First-principles data

| formula | symmetry | functional | rigidity modulus [GPa] | Young's modulus E [GPa] | experimental value |
|---|---|---|---|---|---|
| trigonal Al2AsO8P | P3_221, No. 154 | DFT-r2SCAN | 30 | 70 | - |
| Zr2Mn2FeAl | Cmcm | DFT-r2SCAN | 68 | 159 | - |
| trigonal GeNi3Si5 | P3m1, No. 156 | DFT-r2SCAN | 56 | 150 | - |
| orthorhombic InO2Sc3 | Pmmn, No. 59 | DFT-r2SCAN | 31 | 82 | - |
| BeCo2Al6O12 | R-3m | r²SCAN+U | 115 | 292 | - |
| MgCu3 | R-3m | DFT-r2SCAN | 43 | 113 | - |
| cubic Ir6ReSc | Fm-3m, No. 225 | DFT-r2SCAN | 206 | 511 | - |
| RuIrTe4 | P21/c | r²SCAN+rVV10 | 78 | 194 | - |
| tetragonal BaGeIn2N4 | I-42m, No. 121 | r²SCAN+rVV10 | 52 | 137 | - |
| Sc2WAl3 | P4332 | DFT-r2SCAN | 45 | 119 | - |
| hulsite (BFe3O5) | - | r²SCAN+U | 62 | 167 | - |
| NaZr4N6 | Cmcm | DFT-r2SCAN | 70 | 182 | - |
| rhombohedral Hf3Pt4 | R-3, No. 148 | DFT-r2SCAN | 41 | 115 | - |
| Ni8Si | I4/mmm | DFT-r2SCAN | 99 | 259 | - |
| Ni2FeO4 | Fd-3m | DFT-r2SCAN | 60 | 163 | - |
| Ir | - | DFT-r2SCAN | 240 | 594 | shear modulus 209.86 GPa, Young's modulus 524 GPa (fcc) |